Computed values

[r2SCAN meta-GGA] zinc-blende InAs (space group F-43m), Nb on In's site, charge +1, 1 unpaired electron (remark: the host's gap nearly or wholly closes in this functional; sensitive to a small gap between the defect's levels): force constant k of the Nb–As stretch (4 nearest As atoms) = 7.4 eV/Å²